{"compound": "CoPd₃Ni₄", "space_group": "I4/mmm", "system": "(100) surface, 9.2 Å film", "method": "DFT (PBEsol)", "vacuum work function [eV]": 5.0}
{"compound": "TaPt₅", "space_group": "Cmmm", "system": "(100) surface, 9.8 Å film", "method": "HSE12", "vacuum work function [eV]": 5.1}
{"compound": "Co₂AlSi", "system": "(110)-oriented film, about 8 Å thick (on the ordered crystal's own axes), with Ga for the outermost Al", "method": "r2SCAN meta-GGA", "remark": "doubtful", "vacuum work function [eV]": 4.7}
{"compound": "BaAgF₆", "space_group": "C2/m", "system": "(010) surface, 3.8 Å film", "method": "DFT (PBEsol)", "vacuum work function [eV]": 7.5}
{"compound": "Ta₂Nb₅", "space_group": "I4/mmm", "system": "(110) surface, 4.6 Å film", "method": "HSE06 hybrid DFT", "vacuum work function [eV]": 4.5}
{"compound": "Fe₂PdNi₂", "space_group": "P4/mbm", "system": "(100) surface, 10.1 Å film", "method": "r2SCAN meta-GGA", "vacuum work function [eV]": 4.3}
{"compound": "MnAgZn", "space_group": "P4/nmm", "system": "(110) surface, 7.9 Å film", "method": "r2SCAN meta-GGA", "vacuum work function [eV]": 4.7}
{"compound": "Ti2VMo2", "system": "(0001) film, about 14 Å thick (on the ordered crystal's own axes)", "method": "rMS-RPBEl", "vacuum work function [eV]": 3.4}
{"compound": "LaIrAl", "space_group": "P-62m", "system": "(10-10) surface, 18.3 Å film", "method": "vdW-DF-C09", "vacuum work function [eV]": 2.1}
{"compound": "Mn3Ga4", "space_group": "R-3m", "system": "(0001) surface, 6.5 Å film", "method": "HSE06 hybrid DFT", "remark": "doubtful", "vacuum work function [eV]": 4.8}
{"compound": "W2Co", "space_group": "I4/mcm", "system": "(101) surface, 11.1 Å film", "method": "DFT (PBEsol)", "vacuum work function [eV]": 4.8}
{"compound": "TiCoSn", "space_group": "P6₃/mmc", "system": "(101̄0) surface, 11.4 Å film", "method": "r2SCAN-L", "vacuum work function [eV]": 4.8}
{"compound": "Ag₅Al₄", "space_group": "I4/mmm", "system": "(110) surface, 12.3 Å film", "method": "PBEsol+D3(BJ)", "vacuum work function [eV]": 4.5}
{"compound": "HfNi₂Te₃", "space_group": "C2/m", "system": "(001) surface, 14.2 Å film", "method": "DFT (PBEsol)", "vacuum work function [eV]": 4.6}
{"compound": "Mo2Co3Si4", "space_group": "Imm2", "system": "(010) surface, 5.8 Å film", "method": "SOGGA", "vacuum work function [eV]": 4.5}
{"compound": "TiSTe", "space_group": "P2/m", "system": "free-standing 2D crystal, 4 layers", "method": "r2SCAN+rVV10", "vacuum work function [eV]": 5.2}
{"compound": "Ni₃AuSn₆", "space_group": "R3̄m", "system": "(112̄0) surface, 6.4 Å film", "method": "r2SCAN+rVV10", "vacuum work function [eV]": 4.6}
{"compound": "Y₅Ru₄Ni", "space_group": "P4/mmm", "system": "(110) surface, 9.5 Å film", "method": "optB86b-vdW", "vacuum work function [eV]": 3.8}
{"compound": "ZrTi4Ir", "space_group": "C2/m", "system": "(010) surface, 6.7 Å film", "method": "r2SCAN+SOC", "vacuum work function [eV]": 4.2}
{"compound": "AuCu₅Sn₆", "space_group": "R3̄", "system": "(112̄0) surface, 10.8 Å film", "method": "vdW-DF-cx", "vacuum work function [eV]": 4.3}
{"compound": "Au₂SnBi", "space_group": "Pmmn", "system": "(100) surface, 8.8 Å film", "method": "HSE06 hybrid DFT", "vacuum work function [eV]": 4.3}
{"compound": "ScAg3Zn2", "space_group": "P63/mmc", "system": "(10-10) surface, 11.6 Å film", "method": "HSE06 hybrid DFT", "vacuum work function [eV]": 4.2}
{"compound": "Fe₅Ir", "space_group": "P4/mmm", "system": "(101) surface, 8.0 Å film", "method": "DFT (PBEsol)", "vacuum work function [eV]": 4.3}
{"compound": "Nb₂VC₂", "space_group": "C2/m", "system": "(001) surface, 22.1 Å film", "method": "HISS", "vacuum work function [eV]": 3.0}
{"compound": "Sc₂Ni₂Zn", "system": "(010)-oriented film, about 8 Å thick (on the ordered crystal's own axes), with Co for the outermost Ni", "method": "DFT (PBEsol)", "vacuum work function [eV]": 3.9}
{"compound": "VAu3", "space_group": "P63/mmc", "system": "(0001) surface, 9.2 Å film", "method": "DFT (PBEsol)", "remark": "not the ground state", "vacuum work function [eV]": 4.9}
{"compound": "Y₂Sc₂AlN₅", "space_group": "C2/m", "system": "(100) surface, 14.1 Å film", "method": "DFT (PBEsol)", "vacuum work function [eV]": 3.0}
{"compound": "Ni₅Si", "system": "(010)-oriented film, about 11 Å thick, with Pt for the outermost Ni", "method": "r2SCAN meta-GGA", "remark": "doubtful", "vacuum work function [eV]": 5.2}
{"compound": "Al", "system": "(0001)-oriented film, about 14 Å thick", "method": "r2SCAN meta-GGA", "vacuum work function [eV]": 4.1}
{"compound": "C40 CrSi2", "space_group": "P6222", "system": "(0001) surface, 6.3 Å film", "method": "DFT (PBEsol)", "vacuum work function [eV]": 4.3, "measured": "CrSi2 (P6222): work function = 3.7 eV"}
{"compound": "Pd₂NiAu", "space_group": "R3̄m", "system": "(101̄0) surface, 4.8 Å film", "method": "PBEsol+SOC", "vacuum work function [eV]": 5.3}
{"compound": "FeCoPt₂", "space_group": "I4/mmm", "system": "(100) surface, 7.5 Å film", "method": "r2SCAN meta-GGA", "vacuum work function [eV]": 4.9}